First-principles data

Q: What does vdW-DF3-opt2 give for Ga at the Ge position in Y$_{5}$Ge$_{3}$ (P6$_{3}$/mcm) (1 in 12)?
A: The D(E) averaged from about 0.4 eV below to about 0.4 eV above E$_{F}$ is 0.643 states/eV per atom.

Q: What does LDA give for Zn at the Co position in RhCo$_{8}$S$_{8}$ (I4/mmm) (1 in 16)?
A: The D(E) averaged from about 0.4 eV below to about 0.4 eV above E$_{F}$ is 0.472 states/eV per atom.

Q: What does BEEF-vdW give for As at the Pt position in L10 NiPt (P4/mmm) (1 in 16)?
A: The D(E) averaged from about 0.4 eV below to about 0.4 eV above E$_{F}$ is 1.427 states/eV per atom, the spin polarization near the Fermi level is -39.26 %, the total spin moment m$_{s}$ of the cell is 14.75 Bohr magnetons and the largest single-site spin moment (m$_{max}$) is 0.704 Bohr magnetons.

Task: estimate the r2SCAN result for Fe$_{3}$Mo$_{3}$Co (I4mm).
Answer: D(E) averaged from about 0.4 eV below to about 0.4 eV above E$_{F}$ 0.789 states/eV per atom, spin polarization near the Fermi level 10.07 %, largest single-site spin moment (m$_{max}$) 2.558 Bohr magnetons and formation energy referenced to the I4/mmm phases of Fe$_{6}$Co and Mo$_{6}$Co 177.2 meV atom⁻¹

Q: What does PBEsol give for a neutral Cr vacancy in CuCoCr$_{4}$S$_{8}$ (F$\bar{4}$3m) (28-atom cell) (remark: doubtful)?
A: The D(E) averaged from about 0.4 eV below to about 0.4 eV above E$_{F}$ is 0.538 states/eV per atom, the spin polarization near the Fermi level is 51.69 %, the total spin moment m$_{s}$ of the cell is 11.34 Bohr magnetons and the largest single-site spin moment (m$_{max}$) is 2.412 Bohr magnetons.

Task: estimate the OFR2 result for an Ag substitutional (14-fold site) in A15 tungsten (12.5% Ag).
Answer: D(E) averaged from about 0.4 eV below to about 0.4 eV above E$_{F}$ 0.682 states/eV per atom

Task: estimate the r2SCAN result for a Gd substitutional in bcc vanadium (1 in 32) (remark: doubtful: the cells may be in different spin or electronic states, so their differences needn't come from the stated change).
Answer: D(E) averaged from about 0.4 eV below to about 0.4 eV above E$_{F}$ 1.243 states/eV per atom

Task: estimate the r2SCAN result for CuAgSb2 (Pm).
Answer: D(E) averaged from about 0.4 eV below to about 0.4 eV above E$_{F}$ 0.421 states/eV per atom